DFT results

* GaN, Sr dopant on a Ga site, charge 0, spin 1/2, about Cs symmetry, nucleus: Ga with 4 N at 1.94 to 2.00 Å, 4.94 Å from the atom with the most spin: PBEsol on HSE06 geometries (remark: the isotropic part lacks core polarization) isotropic hf interaction constant a of ⁶⁹Ga -6.12 MHz, ⁶⁹Ga anisotropic hyperfine parameter b (A∥ = a + 2b) -0.15 MHz
* monoclinic Ga$_2$O$_3$, Be dopant on a Ga site complexed with a Ga vacancy, charge -1, spin 1/2, on the Ga site with 4 O at a mean 1.84 Å and the Ga site with 6 O at a mean 2.00 Å, about C1 symmetry, nucleus: Ga with 5 O at 1.87 to 1.99 Å, part of the defect, 3.3 Å from the atom with the most spin: HSE (remark: this charge is never the stable one; the ground state is unsure; the isotropic part lacks core polarization) isotropic hf interaction constant a of ⁶⁹Ga -4.19 MHz, ⁶⁹Ga anisotropic hyperfine parameter b (A∥ = a + 2b) 0.36 MHz